- baddeleyite-type hafnium oxide, Ru_i defect, N↑ − N↓ equivalent to 2 μB at q = +4 and 1 μB at q = +3: HISS (remark: an unsure charge correction; this method missed its lab check) transition level above valence band (+4/+3) 1.30 eV, transition level below conduction band (+4/+3) 5.28 eV